Compound & Space group & System & Method & Remark & Result \\
\hline
orthorhombic Si$_2$N$_2$O & Cmc2$_1$, #36 & Sb on the Si site, net spin 1 μB at charge -2 and 0 μB at charge -3, in a metastable form at charge -2 & r²SCAN & one charge is never the lowest (negative U); the same atoms are lower as another defect; such barriers missed their lab check, and real ones can be far lower & classical electron capture barrier at charge -2 from the configuration coordinate diagram 0.01 eV; Marcus barrier height for electron trapping at the defect with charge -2 0.01 eV; E$_b$ (Marcus), hole capture, q = -3 2.32 eV \\
reaction TaCp2(NH)* → TaCp2N* + H* on N-terminated ε-TaN(10-11) & - & - & harmonic transition-state theory on RPBE//rev-vdW-DF2 & an adsorbate's ring lies on the surface, and has nearly left its metal & log10 k$_b$ (s⁻¹ per site, unit coverages) at 300 °C -6.9 \\
otherwise uncovered (110) surface of InP & - & reaction CH3* → CH2* + H* (decomposition of an adsorbed fragment; the group's H moves to a surface P atom that is three or more bonds from its site, and its C atom bonds to a surface In atom that is two bonds from its site) at two bonded surface atoms (In-CH3 and P-H), 1.47 nm² cell & transition-state theory on r2SCAN+rVV10 & this method missed its lab check on barriers & log10(k/s⁻¹) at 400 °C -8.0; log10(k/s⁻¹) at 550 °C -4.2; log10(k/s⁻¹) at 700 °C -1.7 \\
cleavage of SiH$_3$Cl* into SiH$_2$Cl* + H* on a TaSi$_2$(10-12) slab terminated by Si and pre-covered by 7.9 CH$_3$ per nm² & - & 1.53 nm² cell & optB88-vdW//rev-vdW-DF2 & not checked against measurements; the surface itself rearranges; an adsorbed state may be short-lived; it may split as it lands; the layer has a lower arrangement that the search missed & ΔE of reaction with adsorbates at infinite separation -1.03 eV \\
a single Pd adatom on Pt(100) & - & - & GGA-PBEsol & the same calculation in r2SCAN+rVV10 missed its lab check on metal adatoms & E$_{ads}$ (vs. isolated atom, negative = bound) -4.354 eV \\
reaction Ru(EtCp)(dmpd)* → Ru(dmpd)* + (EtCp)* on Ru(10-15) precovered with 5.9 CO per nm² & - & 1.69 nm² cell, dmpd: 2,4-dimethylpentadienyl & harmonic transition-state theory on optB88-vdW//rev-vdW-DF2 & the same calculation in rev-vdW-DF2 missed its lab check on clean surfaces' barriers; any barrier to entering the layer is left out; no saddle was found on the path; may be too fast, as any rise to the separated fragments isn't counted & log10 of the probability of reaction per impinging gas molecule at 300 °C, provided the layer does not block it 0.0 \\
amorphous In-Ga-O with In:Ga = 1:5 & - & O atom (bonded to 3 Ga; 2.84 Å from the defect) at an O vacancy (charge +2; the missing O was bonded to 3 Ga; nearest metals Ga at 2.0 Å, Ga at 2.0 Å, Ga at 2.3 Å, Ga at 2.8 Å and Ga at 3.0 Å) & r²SCAN & such values missed their lab check; a learned potential made the glass & ¹⁷O quadrupolar coupling constant C_Q 5.73 MHz; asymmetry parameter η of the electric field gradient tensor 0.18 \\
bare α-Al2O3(0001) & - & band of the symmetric C-H stretch of CH3 bonded to N (2 modes per cell) at the reacting site after the step SiMe2(NMe2)2 → SiMe2(NMe2)* + NMe2*, 1.4 nm² cell & GGA-PBEsol & not checked against measurements; other bonds also changed, which the equation doesn't show; the product may have lower forms; rough, from few k-points & in-plane IR intensity per cell (x + y) 19 km/mol \\
ordered Hf$_{0.5}$Zr$_{0.5}$O$_2$ & Pc, #7 & La on the Hf site paired with F on the O site, polar orthorhombic phase, Hf and Zr in alternate (001) planes, charge -1, spin 1/2, on the O site with 1 Hf and 2 Zr at a mean 2.11 Å, about C1 symmetry, nucleus: O with 2 Zr at 2.06 to 2.23 Å, 1 Hf at 2.15 Å and 1 La at 2.82 Å, 2.23 Å from the atom with the most spin & HSE06 & - & ¹⁷O HFC principal value A$_{ii}$ (lowest in magnitude) 0.01 MHz; intermediate-magnitude principal value of the ¹⁷O hyperfine tensor 0.61 MHz; oxygen-17 hyperfine interaction tensor eigenvalue farthest from zero -13.8 MHz; core-polarization contribution to the ¹⁷O isotropic hyperfine coupling constant 2.98 MHz \\
amorphous Ga-Zn oxide (Ga:Zn = 1:1) & - & Ga atom (with a share of the trapped electrons; neighbours O at 1.82 and 1.89 Å; nearest metal Ga at 2.43 Å; 1.2 Å from the defect) at an O vacancy (charge 0; the missing O was bonded to 2 Ga and 1 Zn; nearest metals Ga at 1.2 Å, Ga at 1.7 Å, Zn at 2.7 Å, Ga at 3.1 Å and Zn at 3.3 Å) & HSE06 on r2SCAN geometries & such values missed their lab check; a learned potential made the glass & ⁷¹Ga QCC (C_Q) 55.8 MHz; asymmetry parameter η of the electric field gradient tensor 0.71 \\
Hf(HCl)Cp(NH) adsorbed on Hf/N-terminated HfN(100) & - & - & rev-vdW-DF2 & this method missed its lab check; some starts fell apart, so it may be short-lived & formation energy referenced to solid Hf and gas-phase CH$_4$, HCl, NH$_3$ and H$_2$ 3.39 eV \\
one Y adatom on free-standing monolayer h-BN with a Stone-Wales defect & - & at its deepest site & r2SCAN+rVV10 & the atom heals the defect & height relative to the layer mid-plane (negative below) 2.36 angstrom; QTAIM charge of Y 0.41 e; Hirshfeld spin population of Y, N↑ − N↓ 0.64 Bohr magnetons; net spin moment 1 Bohr magnetons; d$_{min}$(Y–N) 2.68 angstrom; d$_{min}$(Y–B) 2.73 angstrom \\
Si-Ge bond breaking by HF$_2$⁻(aq) in SiGe modeled as a SiH$_2$(GeH$_3$)-GeH$_3$ cluster & - & 1 further explicit water, etchant at 1 mol/L, associative path & r2SCAN-D4/SMD//B3LYP-D4 & this method missed its lab check; a lower path may exist; with so few waters the barrier may be far off; ωB97M-V's barriers for Ge and SiGe are far above those from measured etch rates & ΔG‡(25 °C, largest rise from reactants or any earlier minimum) 87.1 kJ/mol; common logarithm of the transition-state theory (TST) rate per bond per second in 1 molar etchant at 25 °C -2.5 \\
isolated Co adatom on Rh(111) covered with 0.25 ML of C & - & - & GGA-PBEsol & the added element's arrangement is assumed & d(ad–C), shortest, most stable site 1.78 angstrom; adsorption height at the most stable site, measured from the clean surface's topmost atom 0.92 angstrom; net Bader charge at the lowest-energy adsorption site 0.55 e; adatom local spin magnetic moment, magnitude, by Hirshfeld analysis at the energetically most favorable site 0.82 Bohr magnetons \\
P at a subsurface interstitial site of W(100) & - & 1.2 P atoms/nm², most stable site 2.15 to 4.3 Å deep & r2SCAN+rVV10 on rescaled rev-vdW-DF2 geometries & the same calculation in rev-vdW-DF2 missed its lab check on pure metals; metastable, as a structure with a displaced host atom lies over 1 eV lower & incorporation energy of P with μ_P = E(PH$_3$) − 3/2 E(H$_2$) (gas-phase molecules, negative when exothermic) 5.04 eV; E − E(P on surface) 8.65 eV \\
adsorbed CH$_3$CHCHC on silicon-terminated MoSi$_2$(10-11) (hexagonal polymorph) & - & - & rev-vdW-DF2 & this method missed its lab check & formation energy relative to CH$_4$(g) and H$_2$(g) 3.61 eV \\
GaN(10-10) terminated by one OH per top Ga and one H per top N, loaded with 6.1 HCl/nm² & - & removal of one surface atom as NH3(g), 0.99 nm² cell & r2SCAN+rVV10 & not checked against measurements; a rebuilt layer, which a real surface needn't reach; an upper bound & E$_{removal}$ (easiest site found, any ligands from the surface) 1.47 eV \\
amorphous InGaZnO_x (In/Ga/Zn molar ratio 2/1/1) & - & O atom (bonded to 2 In and 1 Ga; 2.81 Å from the defect) at an O vacancy holding one H (charge -1; as H on metal; the missing O was bonded to 3 In and 1 Zn; nearest metals Zn at 1.7 Å, In at 1.9 Å, In at 2.0 Å, In at 2.4 Å and Ga at 3.7 Å) & r²SCAN & such values missed their lab check; a learned potential made the glass; it may ionize in a larger cell; metals trap two of the electrons, and in HSE06 such forms are almost never as stable as charge +1; the sign means little, as η is near 1 & ¹⁷O quadrupolar coupling constant C_Q 4.51 MHz; asymmetry parameter η of the electric field gradient tensor 0.96 \\
trigonal V$_2$N (vanadium nitride) & P-31m, #162 & Be diffusion by exchange with a vacancy, on V's site, paired with a vacancy of V & r²SCAN & not checked against measurements; a structure wasn't relaxed in its final electronic state & binding energy of the solute–vacancy pair (positive values mean binding) 0.41 eV \\
α-AlF3(01-12) at its sixfold site & - & reaction AlCl* + F* + SiCl4(g) → AlCl2* + SiFCl3(g) at a top Al atom (originally bonded to 6 F), 1.92 nm² cell & HSE06-D3(BJ)//r2SCAN+rVV10 & not checked against measurements; a state may be metastable & ΔE$_{rxn}$ for the ligand-uptake step 0.37 eV \\
InAl3P4 & P-43m & Li on In's site, an ordered alloy & DD-RSH-CAM & - & transition level ε(0/-) measured from the VBM 0.56 eV; transition level ε(0/-) measured down from the CBM 1.99 eV; transition level ε(-/2-) measured from the VBM 0.98 eV; transition level ε(-/2-) measured down from the CBM 1.56 eV \\
clean wz-ZnO(10-10) surface & - & surface Zn atom (bonded to 3 O, and to C of the adsorbate; 0.3 Å above the adsorbate-free surface's top heavy atom; one of 2 alike) beside the adsorbed product of the step AlMe2* → AlMe* + Me* (earlier: AlMe3 monomer dissociates at its bond to Me), coverage 0.75 per nm² & HSE06 ΔSCF on r2SCAN+rVV10 geometries & its lab check passed, but had no case like this; its calibration, in a metal, may not carry over; the product may have lower forms & Zn 2p3/2 core-level binding energy (CLBE, from the surface's pre-adsorption vacuum level, aligned to one measured peak) 1026.08 eV \\
w-AlN & - & Al vacancy paired with Zr on the Al site, charge 0, spin 1, about Cs symmetry, nucleus: N with 3 Al at 1.87 to 1.89 Å, with the most spin, mean of 2 alike & r2SCAN on HSE06 geometries & in a test radical the isotropic part was over 25% off the all-electron value & ¹⁴N Fermi contact hyperfine constant 25.6 MHz; axial part b of the ¹⁴N hyperfine interaction (A∥ = a$_{iso}$ + 2b) 18.6 MHz \\
lone Ta ad-atom on Hf(0001) & - & - & GGA-PBEsol & - & minimum adatom–Hf distance at the TS of the lowest-barrier hop 2.66 angstrom; adatom height at the transition state of the easiest hop, relative to the clean surface's outermost atom 1.95 angstrom; absolute Hirshfeld spin moment of the adatom at the saddle point of the easiest hop 1.45 Bohr magnetons \\